Formula	Case	Functional	Result
GaIn$_2$Se$_4$	nanosheet	LDA	theoretical energy gap 0.00 eV
NiClBr	sheet, two layers, turned 180°, Cl over Ni	LDA (VWN)+U	largest on-site spin moment 1.665 μB